{"formula": "ZrV2Ru3", "sg": "P4/mmm", "case": "(110) surface, 4.2 Å film", "xc": "DFT-r2SCAN", "surface energy [J/m²]": 2.38}
{"formula": "(101)-oriented TaPd₅Al₄ surface", "sg": "P4/mmm, #123", "case": "5.8 Å thick layer", "xc": "HSE12s", "remark": "doubtful: it includes the strain energy of another functional's geometry", "surface energy [J/m²]": 1.88}
{"formula": "(101̄0)-oriented BaO surface", "sg": "P6₃/mmc, #194", "case": "11.7 Å thick layer", "xc": "rigid-ion Morse (force field)", "surface energy [J/m²]": 0.46}
{"formula": "(101̄0)-oriented La₃Rh₂NiSn₃ surface", "sg": "P6̄2m, #189", "case": "19.4 Å thick layer", "xc": "DFT (LDA)", "remark": "doubtful: it includes the strain energy of another functional's geometry", "surface energy [J/m²]": 1.28}